Computed values

HSE06 (relaxed in HSE06) gives hydrogen interstitial (H_i) in a-In-Hf-Zn-O with In:Hf:Zn = 3:1:2 (Fermi level at the conduction band minimum, against ½H2) (remark: a learned potential made the glass; not checked against measurements) a standard deviation over samples of the formation energy at the most stable site (charge +1) of 0.20 eV and a standard deviation over samples of the formation energy at the most stable site (charge -1, counting only the hydride at -1) of 0.19 eV.